formula  symmetry  system  method  remark  result
monoclinic HfO2  P21/c  C on O's site next to S on O's site, in its lowest form at each charge  DD-r2SCAN  its two charges lie on unlike sites or axes; not checked against measurements  trap level E_t − E_v (0/2−) 4.30 eV; dε(0/-2)/dP, referenced to the VBM 22 meV/GPa; pressure coefficient of E_C − ε(0/-2) -15 meV/GPa
the gas-phase dissociative ionization e⁻ + SnCl2(NMe3) → SnCl(NMe3) + Cl⁺ + 2 e⁻  -  -  CCSD(T)//ωB97X-D3(BJ)  not checked against measurements  thermochemical reaction threshold ΔE(0 K) 17.06 eV
a-InGaZnO (In:Ga:Zn = 1:4:1)  -  H on metal at interstitial H (charge -1)  HSE06 on r2SCAN geometries  such values missed their lab check, which had only other elements; a learned potential made the glass; some sites include a lasting rearrangement of the glass; most sites probably have a lower form  mean magnitude of the nuclear quadrupole coupling constant C_Q of ²H over the 8 sites bonded to 1 Ga and 1 Zn 0.067 MHz; magnitude of the ²H quadrupole coupling constant C_Q (e²qQ/h), mean of 3 sites bonded to 1 In 0.053 MHz
aqueous cleavage of the Si-Si bond of SiF-Si at a corner of a ten-atom cage cut from silicon and capped with H, as on a (111) face (a cluster model of silicon) by HF with H3O⁺  -  reactants plus 3 explicit H2O, preformed etchant complex conc. 1 M, associative mechanism  ωB97M-V/SMD//B3LYP-D4  this method missed its lab check  ΔG of the reactant complex vs. separated reactants (25 °C) 31.1 kJ/mol; ΔG at 25 °C from the separated reactants to the first transition state (Si–F bond formation with hydrogen transfer) 78.8 kJ/mol; ΔG of the adduct intermediate with respect to the separate reactants at 25 °C 75.4 kJ/mol; ΔG(TS2) vs. separated reactants (Si-Si breaks, H transfer, 25 °C) 120.7 kJ/mol; free energy of the product complex with respect to the isolated reactants at 25 °C -61.8 kJ/mol
β-Si3N4(0001) (NH2: 6.0 nm⁻², NH: 6.0 nm⁻²)  -  etch step (*N)2(*NH)SiF + HCl(g) + NH3(g) → (*N)2SiClF···*NH2 + NH3(g) (HCl adding across the Si-N back bond (to *NH), with NH3 as the proton's relay), computational cell spanning 1.50 nm² in the surface plane  transition-state theory on r2SCAN+rVV10  this method missed its lab check on barriers; a higher saddle may lie on the way; a proton is already shared or passed in the adsorbed state; the saddle covers only a later part of the step  log10 of the rate constant in s⁻¹ for reaction from the adsorbed state at 25 °C -35.1; log10 of the rate constant in s⁻¹ for reaction from the adsorbed state at 250 °C -14.6; log10 of the rate constant in s⁻¹ for reaction from the adsorbed state at 600 °C -3.7
a single Mg adatom at a B step (with a triangular microfacet) of Ag(111)  -  -  transition-state theory on RPBE with r2SCAN+rVV10's prefactor  the same calculation in r2SCAN+rVV10 missed its lab check on barriers  rate constant k(25 °C) per path for hops along the step's lower edge 2.7e+09 s⁻¹; rate constant k(100 °C) per path for hops along the step's lower edge 1.1e+10 s⁻¹; rate constant k(250 °C) per path for hops along the step's lower edge 5.1e+10 s⁻¹; rate constant k(400 °C) per path for hops along the step's lower edge 1.2e+11 s⁻¹
the reaction Mo(CH2CHCH2)Cp(CO)2* → Mo(CH2CCH2)Cp(CO)2* + H* on Mo(321) precovered with 1.8 (Cp) per nm²  -  1.67 nm² cell  harmonic transition-state theory on RPBE//rev-vdW-DF2  may be too fast, as any rise to the separated fragments isn't counted  log10 of the reactive sticking probability at 300 °C, assuming no blocking by the layer -3.7
sapphire (aluminum(III) oxide)  -  C(Al)-C(Al) complex, charge +3, spin 1/2, about C1 symmetry, nucleus: O with 4 Al at 1.87 to 2.05 Å, 2.47 Å from the atom with the most spin  r2SCAN on HSE06 geometries  -  ¹⁷O quadrupole coupling constant 1.02 MHz; Voronoi atomic spin population ρ 0.154 electrons
t-Hf0.5Zr0.5O2 (100) slab in vacuum (P42/nmc, 8 cation layers)  -  Miller indices referred to a 3.6 × 3.6 × 5.2 Å cell, alternating Hf and Zr planes, 1 HCl adsorbed per 37 Å² cell on each surface  r2SCAN+rVV10  not checked against measurements; the bare film is only metastable; sensitive to the arrangement of H  ionisation energy minus that of the adsorbate-free film (taken from the bulk valence band edge, mean of both sides) 0.93 eV
cobalt segregated at the Mo(110)∥N-terminated wz-AlN(000-1) coincidence interface  -  area per solute 0.84 nm², supercell with 6:5 surface cells, rotation angle 19.5°, in-plane strains in AlN of 1.4% and -0.6%  RPBE  the same calculation in r2SCAN missed its lab check; an idealized interface, with no sites tried inside the AlN  Rice-Wang strengthening energy per solute atom (positive = strengthening, negative = embrittling), solute remaining on the Mo surface -0.03 eV
gas-phase proton-transfer reaction Hf(OH)2F2 + H2O → Hf(OH)3F + HF  -  -  collision-limit rate theory on r2SCAN-D4//ωB97X-D3(BJ)  the same calculation in ωB97M-V missed its lab check on rates; no saddle was found, and the real rate may be far lower  upper bound on log10(k_∞/cm³ molecule⁻¹ s⁻¹) at 100 °C -16.8; upper bound on log10(k_∞/cm³ molecule⁻¹ s⁻¹) at 200 °C -15.1; upper bound on log10(k_∞/cm³ molecule⁻¹ s⁻¹) at 300 °C -14.0; upper bound on log10(k_∞/cm³ molecule⁻¹ s⁻¹) at 400 °C -13.2
vacant Si site near the interface of SiO2 on 4H-SiC(1-100)  -  site coordinated to 4 C in the 4H-SiC layer, at a distance of 2.1 Å from interface 2  HSE06 hybrid DFT  one site in one model; the defect moves or rebonds away from this site  spin-only total magnetic moment of the supercell, charge state 0 0.00 μ_B; d(C–C), shortest across the vacancy in the 0 charge state 1.57 angstrom
clean (001) facet of β-Mo2N  -  etch step *Mo + *NH2 + HF(g) → *Mo-F + NH3(g) (HF turning NH2 into NH3; once the site has reacted with 2 HF), simulation cell with a 1.44 nm² cross-section parallel to the surface  r2SCAN+rVV10  not checked against measurements; its electronic state is in doubt; r2SCAN+rVV10's magnetism here may be an artefact; the surface is metastable, as it has a lower form  ΔE_r from isolated reactants to desorbed products 0.35 eV
wurtzite AlN  P63mc  B on Al's site next to Hf on Al's site, charge 0, spin 1/2, about C1 symmetry, nucleus: Al with 4 N at 1.88 to 1.95 Å, 2.87 Å from the atom with the most spin  PBEsol on HSE06 geometries  the isotropic part lacks core polarization  isotropic hyperfine parameter a for ²⁷Al 12.0 MHz; ²⁷Al dipolar hyperfine coupling b (A_∥ = a_iso + 2b) 5.28 MHz
one Au atom on free-standing pristine monolayer 1T-PtSe2  -  at the transition state for passing through  r2SCAN+rVV10  -  atom–sheet distance, measured from the sheet's mid-plane 1.31 angstrom; Bader charge of Au 0.04 e; Au magnetic moment (Hirshfeld) 0.05 μ_B
gallium monoarsenide  F-43m  As on the Ga sublattice at the As-terminated core of the Frank partial dislocation of vacancy character, 1/3⟨111⟩ partial dislocation, line along ⟨110⟩, fault in the (111) plane, core configuration of lowest energy found, periodic images of the defect 16.0 Å apart along the line  HSE06 on r2SCAN geometries  not checked against measurements  lowest-formation-energy charge state in the dislocation core, E_F at midgap 0.00 e; ground-state charge of the defect in bulk material away from the dislocation, E_F at the middle of the band gap 1 e; Fermi level above the bulk VBM at which the defect at the core changes between charge states 0 and -2 1.19 eV; Fermi level above the bulk VBM at which the defect in the bulk changes between charge states +2 and +1 0.50 eV; Fermi level above the bulk VBM at which the defect in the bulk changes between charge states +1 and 0 0.86 eV
solid Co(C9H15O2)3 (C9H15O2 has SMILES CCCCC(C(C)=O)=C(C)[O-])  -  molecular crystal, space group P-1, 2 formula units per primitive cell  rev-vdW-DF2  this method missed its lab check on differences between like compounds; melting and decomposition are ignored; this method overstates metal-organics' vapor pressures, on average over tenfold; a very soft mode may overstate the entropy and pressure; this functional's sublimation energies depend on the pseudopotentials  log10 VP (Pa, 200 °C) -0.3
4H-SiC  P63mc  P on Si's site next to a vacancy of Si, 4H polytype, charge -2, C1 but nearly Cs symmetry, local vibrational mode: the 3rd highest of 3 found about its light atoms, mostly of atoms other than the defect's P, in a phonon gap  HSE06 at r2SCAN's lattice  its lab check passed, but had no case like this  harmonic wavenumber 711 1/cm
bixbyite In2O3  Ia-3  Ga on In's site next to a vacancy of In, on the In site with 6 O neighbours at a mean 2.19 Å and the In site with 6 O neighbours at a mean 2.19 Å, net spin 1 μB at charge -2 and 0 μB at charge -3, in a metastable form at charge -3  DD-r2SCAN  one charge is never the lowest (negative U)  trap level E_t − E_v (2−/3−) 2.74 eV; trap depth E_c − E_t (2−/3−) 0.78 eV
[Ce(SO4)(OH)(H2O)7]⁺ in aqueous solution  -  tricapped trigonal prismatic, singlet, ligand bound by 1 sulfuryl O; ligand, in any protonation state: sulfate  ωB97M-V/SMD//B3LYP-D4 with no outer waters  -  WBO(Ce–O, ligand sulfuryl) 0.73; bond order between cerium and coordinated OH⁻ from Wiberg analysis 1.27; WBI_min(Ce–OH2) 0.26; largest Ce–water Wiberg bond order 0.40
anatase (titanium(IV) oxide)  -  Ni(Ti), charge -1, spin 1/2, about D2d symmetry, nucleus: Ti with 6 O at 1.93 to 2.03 Å, 2.99 Å from the atom with the most spin, mean of 4 alike  HSE06 hybrid DFT  not checked against measurements  ⁴⁷Ti quadrupolar coupling constant -4.59 MHz; asymmetry parameter η 0.46
(110) surface of tungsten, initially bare, with 4.7 hydrogen atoms added per square nanometer  -  recoil ejection of WH from the surface, single trajectory, E_recoil = 11.4 eV, whole-group kick of WH (shared ligands counted) outward along the normal, 10 W-W + 1 W-H + 2 H-W anchoring bonds, W depth 1.11 Å below the highest atom, 0.85 nm² cell at 0 K, departing fragment = kicked atoms + attached ligands − anything broken off  r2SCAN molecular dynamics  -  kinetic energy of the leaving fragment in the normal direction, t = 164.76 fs 1.15 eV; kinetic energy of the leaving fragment in the normal direction, t = 217.18 fs 0.69 eV; kinetic energy of the leaving fragment in the normal direction, t = 277.25 fs 0.52 eV
reaction Rh(CO)* → Rh* + CO* on Si-terminated MnP-type RhSi(011) (axes b < a < c) precovered with 2.5 Cl per nm²  -  1.58 nm² of surface per periodic cell  harmonic transition-state theory on RPBE//rev-vdW-DF2  -  decadic logarithm of the forward rate coefficient in s⁻¹ at 200 °C -1.2; decadic logarithm of the forward rate coefficient in s⁻¹ at 300 °C 1.2; decadic logarithm of the forward rate coefficient in s⁻¹ at 400 °C 2.9; log10 k_b (s⁻¹ per site, unit coverages) at 300 °C 8.8
reaction Cu(P(CH3)3)(Cp)* → Cu(Cp)* + P(CH3)3* on Al-terminated θ-CuAl2(001) precovered with 16.4 H per nm²  -  1.83 nm² of surface per periodic cell  r2SCAN+rVV10//rev-vdW-DF2  the same calculation in rev-vdW-DF2 missed its lab check on clean surfaces' barriers; the surface itself rearranges; the layer rearranges into a higher form than its reference, and a lower one may exist; may include a further rebuilding of the surface  forward activation barrier from the adsorbed reactant 0.51 eV; E_TS relative to the gas-phase reactant -0.61 eV; transition-state energy relative to that on the clean surface, both referenced to the gas phase 0.78 eV
the gas-phase dissociation ZnMe2(SMe2) → ZnMe(SMe2) + CH3  -  -  CCSD(T)//ωB97X-D3(BJ)  not checked against measurements  bond dissociation energy (BDE) at 0 K 3.23 eV
GaP  F-43m  Zn on Ga's site at the P core of the Lomer edge dislocation, Burgers vector 1/2⟨110⟩, line along ⟨110⟩, glide plane (001), core structure: 5/7 ring, one defect per 15.4 Å of line  r2SCAN meta-GGA  this method missed its lab check in Si; includes the potential of a charged line, which depends on the cell; the crystal between the cell's cores is strongly sheared  defect–dislocation binding energy at E_F = E_V + 0.34 eV, positive for attraction 0.77 eV; defect–dislocation binding energy at E_F = E_V + 1.14 eV, positive for attraction 0.77 eV
amorphous In-Ga-Zn oxide (In:Ga:Zn = 3:2:1)  -  In atom (bonded to 6 O; 3.94 Å from the defect) at an O vacancy (charge +2; the missing O was bonded to 1 In and 2 Ga; nearest metals In at 2.2 Å, Ga at 2.4 Å, Ga at 3.2 Å, In at 3.7 Å and Ga at 3.8 Å)  LAK on r2SCAN geometries  such values missed their lab check, which had only other elements; a learned potential made the glass  quadrupole coupling constant C_Q of ¹¹⁵In -147 MHz
indium gallium zinc oxide  P2/m  Li(Zn)-Al(Zn) complex, cation-ordered cell, M = 1 μB at charge +1, M = 0 μB at charge 0  HSE06 hybrid DFT  -  trap level E_t − E_v (+/0) 0.24 eV; trap depth E_c − E_t (+/0) 2.78 eV
diamond-cubic Ge  Fd-3m  Te on Ge's site, charge +1, 1 unpaired electron, no free-carrier scattering, 1e20 defects/cm³  PBEsol (partly with r2SCAN force constants) + T-matrix and Boltzmann transport  the same calculation in r2SCAN missed its lab check on dopants that give free carriers; leaves out scattering by the defect's spin or reorientation; from a small supercell, whose images affect the defect strongly; the host's gap nearly or wholly closes in this functional  phonon thermal conductivity k_ph at 300 K for a Casimir length of 20 nm 5.97 W/m-K; phonon thermal conductivity k_ph at 300 K for a Casimir length of 100 nm 11.2 W/m-K; phonon thermal conductivity k_ph at 300 K for a Casimir length of 1000 nm 19.2 W/m-K
bilayer of WSiGeN4 (N-Ge-N-W-N-Si-N from the bottom) on WSi2N4 in AbBcBbA CaAbAaC stacking  -  stacking listed bottom to top, anions in uppercase, layers strained to a common in-plane lattice constant  r2SCAN+rVV10  not checked against measurements  computed VBM–CBM gap 1.56 eV
BPSG dielectric containing three boron and two phosphorus atoms per 14 silicon atoms (represented by Si28B6P4O75)  -  reaction Si-O + HBr → Si-Br + H-O of one molecule with one Si-O bond, for one representative 1.62 Å Si–O bond, attacked Si coordinated by 4 O, leaving O by 2 Si, Si–O–Si angle 142°  PBE0-D3(BJ) on r2SCAN+rVV10 geometries  the same calculation in r2SCAN+rVV10 missed its lab check on reaction energies; the glass is a bond-switching model; the attacked bond doesn't fully break  overall reaction energy from the free gas molecule and guest-free glass to the product (negative if downhill) 1.33 eV
gas-phase proton-transfer reaction MoO(OH)Cl3 + H2O → MoO(OH)2Cl2 + HCl  -  -  ωB97X-D3(BJ)  -  reaction entropy change ΔS at 298 K and a pressure of 1 bar -15.7 J/(mol K); zero-point energy difference (products minus reactants) -3.8 kJ/mol